Simulation summary

| formula | system | functional | remark | Si 2p3/2 BE (vs. E_vac of the adsorbate-free surface, one-point calibration to experiment) [eV] | silicon 2p3/2 core-electron binding energy shift (ΔCEBE) from the same level in the substrate [eV] | initial-state component of the Si 2p3/2 binding energy shift with respect to the substrate line [eV] | ΔBE_final(Si 2p3/2) vs. substrate peak [eV] |
|---|---|---|---|---|---|---|---|
| dried amorphous SiO2, with strained, exposed Si and 1.4 free OH per nm² | surface Si atom (bonded to 4 O, and to N of the adsorbate; 1.4 Å below the adsorbate-free surface's top heavy atom) beside intact adsorbed Zr(NMe2)4, coverage 0.69 per nm² | r2SCAN ΔSCF on r2SCAN+rVV10 geometries | its lab check passed, but had no case like this; one small patch, and a learned potential made the glass; the surface is metastable, as it has a lower form | 108.97 | 0.16 | 0.65 | -0.49 |